Al6 Pt1 Sr1 (P4/mmm), neutral interstitial Sr, calculated in a cell of 32 atoms
functional: DFT-HSE06
DOS within ~0.4 eV of E$_F$: 0.237 states/eV per atom

LaCo3CuC (P6/mmm), B substituting for C, 1 in 6
functional: r2SCAN+SOC
DOS within ~0.4 eV of E$_F$: 0.777 states/eV per atom